First-principles data

When GaZnPdIr2FeTi2 in I212121, no. 24 is calculated with vdW-DF-cx (remark: doubtful: it includes the strain energy of another functional's geometry), the energy of mixing from Ti2FeIr2PdZn2 and Ti2FeIr2PdGa2 in the P-4m2 structure is -3.707 meV/atom.
We ran HISS on Ga3ZnPd2Ir4Fe2Ti4 in Fmm2, no. 42 (remark: doubtful: it includes the strain energy of another functional's geometry) and found that its energy of mixing from Ti2FeIr2PdZn2 and Ti2FeIr2PdGa2 in the P-4m2 structure is -98.44 meV/atom.